In2NaCl3 (space group Cmmm); TASK; theoretical smallest vertical gap minus fundamental gap at the TASK level 0.69 eV
SnPt4RhP (space group P4/mmm), (1 1 1) slab; r²SCAN; surface energy γ 1.51 J m⁻²